At the r2SCAN meta-GGA level, an O atom (bonded to 1 In and 3 Zn; 3.84 Å from the defect) at interstitial H (charge -1; as a hydroxyl; nearest metals Zn at 2.4 Å, Zn at 2.5 Å, Zn at 2.7 Å, Zn at 2.8 Å and Zn at 2.8 Å) in amorphous In-Zn oxide (In:Zn = 1:5) (remark: such values missed their lab check; a learned potential made the glass; it may ionize in a larger cell; metals trap two of the electrons, and in HSE06 such forms are almost never as stable as charge +1) shows a nuclear quadrupole coupling constant C_Q of ¹⁷O of 3.19 MHz and a quadrupole asymmetry parameter η of 0.20. According to r2SCAN+rVV10, a neutral Sn atom on Ge's site in clean Ge(111) 2×2 surface with Ge adatoms (1.66 nm² cell) (remark: this method missed its lab check) has a segregation energy from layer 6 to the adatom position, negative if favored of -0.66 eV, a ΔE_seg from atomic layer 6 to an adatom-capped site of atomic layer 1 (top layer = 1), negative if favourable of -0.35 eV, a layer-6-to-top-layer threefold-site segregation energy, negative if favourable of -0.27 eV, a 6th-to-2nd-layer segregation energy, negative when segregation is favoured of -0.30 eV and an E(layer 3) − E(layer 6) of -0.13 eV. At the r2SCAN+rVV10 level, a free-standing (101) slab of tetragonal (P42/nmc) ZrO₂ with 6 cation layers (indexed on a 3.6 × 3.6 × 5.2 Å cell, bare, doped with 2 Sm for Zr and 1 O vacancy per 45 Å² cell, dopants in the second cation layer) (remark: not checked against measurements; the k-mesh can miss a band edge; 4f levels left out) shows an IP (surface near the dopants) of 6.00 eV, an IP (far surface) of 7.15 eV, an electron affinity Eea of the film face nearer the dopant atoms of 2.03 eV, an electron affinity (EA) at the face farther from the dopants of 3.17 eV and a theoretical Eg (counting any surface states) of 3.98 eV. According to RPBE on rescaled PBEsol geometries, the solute Ru on the (111) surface of Ir (#225) (unreconstructed, with the B step (close-packed, with a triangular microfacet), on the vicinal (332) surface with terraces 12.5 Å wide, one Ru per 8.1 Å of step) (remark: the same calculation in r2SCAN+rVV10 missed its lab check) has a terrace-to-step segregation energy (lowest-energy site on each, positive for enrichment at steps) of 0.12 eV, a change in step energy per unit length on moving Ru from the terrace to the step of -15 meV/Å, a dilute-limit Boltzmann estimate of log10(best step site occupancy/best terrace site occupancy) at 25 °C of 2.0, a dilute-limit Boltzmann estimate of log10(best step site occupancy/best terrace site occupancy) at 200 °C of 1.3 and a dilute-limit Boltzmann estimate of log10(best step site occupancy/best terrace site occupancy) at 400 °C of 0.9. According to r2SCAN meta-GGA, a vacancy–H defect pair (V(Si)–Hᵢ) in alpha-quartz SiO₂ (#154) (net spin 1 μB at charge 0 and 0 μB at charge -1, in a metastable form at charge 0 and -1) (remark: such barriers missed their lab check, and real ones can be far lower) has a classical barrier for electron capture at charge state 0 (configuration-coordinate diagram) of 2.04 eV, a ΔEb for e⁻ capture (Marcus), initial charge state 0 of 2.00 eV and a Marcus barrier for hole capture in charge state -1 of 0.11 eV. At the transition-state theory on RPBE with PBEsol's prefactor level, a single Mo adatom on W(110) covered by one pseudomorphic Ru layer (remark: not checked against measurements; the clean slab's structure differs between functionals; the added element's arrangement is assumed; the prefactor is assumed, and may be tenfold off) shows an exchange frequency per pathway with a surface atom at 25 °C of 5.2 s⁻¹, an exchange frequency per pathway with a surface atom at 100 °C of 1300 s⁻¹, an exchange frequency per pathway with a surface atom at 250 °C of 660000 s⁻¹ and an exchange frequency per pathway with a surface atom at 400 °C of 2.1e+07 s⁻¹. According to r2SCAN-D4/SMD//B3LYP-D4, the wet H₃PO₄ etch of the Si-O bond in SiH(CH₃)₂-OSiH₃, a cluster representing a silylated oxide or low-k film (3 further explicit waters, etchant at 1 mol/L, direct path with no adduct) (remark: this method missed its lab check) has a ΔG of the reactant complex vs. separated reactants (25 °C) of 21.2 kJ mol⁻¹, a relative free energy of the TS (Si-O formation, Si-O cleavage and 2 H transfers, separated reactants = 0, 25 °C) of 87.1 kJ mol⁻¹ and a relative free energy of the product complex (PC) at 25 °C, with the sum of the isolated reactants set to zero of 15.5 kJ mol⁻¹. According to harmonic transition-state theory on rev-vdW-DF2, the reaction ScCp2Cl* → Sc(cyclo[CCHCHCHCH])CpCl* + H* on Al/Sc-terminated Al3Sc(111) precovered with 10.3 Sc per nm² (2.03 nm² cell) (remark: this method missed its lab check on clean surfaces' barriers; the program warned about an electronic state; an adsorbed state may be short-lived; it may split as it lands; the surface itself rearranges; may be too fast, as any rise to the separated fragments isn't counted) has a log10 of the forward rate constant in s⁻¹ at 200 °C of 13.0, a log10 of the forward rate constant in s⁻¹ at 300 °C of 13.1 and a log10 of the forward rate constant in s⁻¹ at 400 °C of 13.1.